Calculated properties

- Cu2GeS2Se (Imm2, no. 44): PET-OMAD-S (machine-learned potential) volume per atom 18.9 Å^3/atom
- Y3ScP4 (Pm-3m, no. 221): PBEsol volume per atom 21.1 Å^3/atom
- NbPdGe (P63mc, no. 186): MS2 volume per atom 15.7 Å^3/atom
- BiSb3O8 (C2), +2% biaxial strain in the (001) plane: r²SCAN volume per atom 13.3 Å^3/atom